Computed values

Task: estimate the r2SCAN result for NdCoZn4 [P-6m2].
Answer: average volume per atom 16.6 Å^3/atom

Task: estimate the r2SCAN result for Na5GaGe2 [Ibam].
Answer: average volume per atom 22.0 Å^3/atom